Calculated properties

[r²SCAN] Sc8RuPd5CuAu in P4/nmm, no. 129: volume = 17.8 Å³ per atom
[r2SCAN+rVV10] (310)-oriented ordered In0.75Al0.25As surface in P-43m, no. 215 (remark: perhaps lowered by a distortion): surface energy per unit area = 0.95 J/m^2
[r²SCAN] ZrCu4Si2 in P4_2/mnm, no. 136: volume = 13.4 Å³ per atom
[HSE06] In2SnO5 in C2/c, no. 15: theoretical min. direct gap = 3.07 eV, theoretical band gap including spin-orbit coupling = 3.00 eV, ρ_calc = 6.95 g/cm^3, energy above the convex hull of competing phases = 37 meV atom⁻¹
[r2SCAN+U] Fe12VO4(PO4)7 in P1, no. 1: elastic shear modulus = 41 GPa, tensile modulus = 108 GPa
[r²SCAN] HfSn2O6 in Pmmm, no. 47: ρ_calc = 7.70 g/cm^3, energy above the convex hull of competing phases = 17 meV atom⁻¹, cohesive energy per atom = 5.82 eV/atom
[r2SCAN+rVV10] Li2VF6 in P-1: incompressibility = 49 GPa
[r2SCAN+rVV10] Cu16Cd8Sn7MoTe24Se7Br in Cm, no. 8: ρ_calc = 6.00 g/cm^3, energy above the convex hull of competing phases = 74 meV atom⁻¹, cohesive energy per atom = 3.18 eV/atom
[r²SCAN] Mg15Hf16ZrN32 in P-4m2: ρ_calc = 8.74 g/cm^3, energy above the convex hull of competing phases = 7 meV atom⁻¹, cohesive energy per atom = 6.17 eV/atom, density of states at the Fermi level = 0.08 per eV per atom
[r2SCAN+U] hexagonal strontium nickelate: ρ_calc = 5.44 g/cm^3, energy above the convex hull of competing phases = 17 meV atom⁻¹
[r²SCAN] Co9S4 in I4/m, no. 87: total magnetic moment per atom = 0.00 μB per atom
[r²SCAN] calcium perrhenate (CaRe2O8) in I-4, no. 82: volume = 14.8 Å³ per atom